Simulation summary

OH-terminated α-cristobalite SiO2(101) with 4.9 single Si-OH groups per nm², band of the rock of CH3 bonded to Si (the higher in wavenumber of 2 such; 2 modes per cell) at the reacting site after the step O-H* + SiMe3(NEt2) → O-SiMe2(NEt2)* + CH4, 1.6 nm² per periodic cell | rev-vdW-DF2 (remark: not checked against measurements; the product may have lower forms) | integrated IR absorption intensity per cell, polarised along the surface normal: 25 km/mol
amorphous InGaZnO_x (In/Ga/Zn molar ratio 5/1/6), Ga atom (with a share of the trapped electrons; neighbours O at 1.86, 1.92 and 2.08 Å; nearest metal Zn at 2.40 Å; 2.67 Å from the defect) at an O vacancy holding one H (charge -1; as H on metal; the missing O was bonded to 3 In and 1 Ga; nearest metals In at 2.2 Å, In at 2.6 Å, Ga at 2.7 Å, In at 2.8 Å and In at 3.3 Å) | LAK ΔSCF on r2SCAN geometries (remark: not checked against measurements; a learned potential made the glass; it may ionize in a larger cell; metals trap two of the electrons, and in HSE06 such forms are almost never as stable as charge +1; without the cell's charged background, about 0.2 eV higher per unit of positive charge) | Ga 2p binding energy relative to the average for gallium in the defect-free film: -0.84 eV
O_i near the a-HfO2/a-InGaZnO4 interface, inside the amorphous HfO2 film, 5.5 Å off interface 2, +2 state bonded to 2 hafnium and 1 oxygen, -2 state bonded to 3 hafnium | DFT-HSE06 (remark: one site in one model; the defect moves or rebonds away from this site; not converged with the cell's size; this method missed its lab check) | defect level (0/-2) above E_V of a-InGaZnO4: 2.11 eV | separation between the amorphous InGaZnO4 conduction-band edge and the 0/-2 trap level, E_C − E_t: 0.51 eV | defect level (0/-2) above E_V of a-HfO2: 1.73 eV | separation between the amorphous HfO2 conduction-band edge and the 0/-2 trap level, E_C − E_t: 3.83 eV
amorphous In-Ga-Zn oxide (In:Ga:Zn = 1:1:2), Ga atom (with a share of the trapped electrons; neighbours O at 1.87, 1.89 and 1.94 Å; nearest metal Zn at 2.34 Å; 2.52 Å from the defect) at interstitial H (charge -1; as a hydroxyl; nearest metals Ga at 2.3 Å, Zn at 2.5 Å, Ga at 2.5 Å, Ga at 2.8 Å and Zn at 3.0 Å) | HSE06 on r2SCAN geometries (remark: such values missed their lab check; a learned potential made the glass; metals trap two of the electrons, and in HSE06 such forms are almost never as stable as charge +1; includes a lasting rearrangement of the glass) | ⁷¹Ga C_Q: -23.5 MHz | quadrupolar asymmetry: 0.61
interstitial N atom beneath the Al3Ti(110) surface with Al termination, least strongly bound atom of the N adlayer (5.7 nm⁻², 4 per cell), lowest-energy site at a depth of 2.15 to 5 Å, other adatoms remaining on the surface | rev-vdW-DF2 (remark: this method missed its lab check on pure metals) | energy with respect to surface-adsorbed N: 0.37 eV
Ge on Si's site near the interface of SiO2 on Si0.5Ge0.5(001) strained to Si, 1.2 Å into the amorphous SiO2 from interface 1, at a site bonded to 4 O, Fermi level at the VBM of Si0.5Ge0.5, against Ge and Si | HISS (remark: one site in one model; not checked against measurements) | defect formation energy E_f for q = 0: 3.89 eV
NiAl (Pm-3m, cubic), Cu_Ni–O_Ni pair (with O off-center), CsCl structure, 108-atom host supercell | DFT-r2SCAN (remark: not checked against measurements; may include binding to the vacancy beside O; only an order of magnitude, with no vibrational entropy) | base-10 logarithm of the mass-action constant for pair formation at 100 °C (dilute solution, concentrations per host atom): 1.5 | base-10 logarithm of the mass-action constant for pair formation at 400 °C (dilute solution, concentrations per host atom): 1.5
gaseous GaMe3(thf), name: trimethyl(tetrahydrofuran)gallium | ωB97M-V//ωB97X-D3(BJ) | proportion of C 2p character in the vertically ionised molecular orbital: 74 % | proportion of Ga 4p character in the vertically ionised molecular orbital: 10 % | proportion of H 1s character in the vertically ionised molecular orbital: 6 % | proportion of C 2s character in the vertically ionised molecular orbital: 5 % | rms radius of the orbital vacated by ionization without geometry relaxation: 2.0 angstrom